First-principles data

When Nb on In's site in zinc-blende InAs (F-43m) (charge +1, 1 unpaired electron) is calculated with r²SCAN, the Nb off-site displacement Δr is 0.00 angstrom.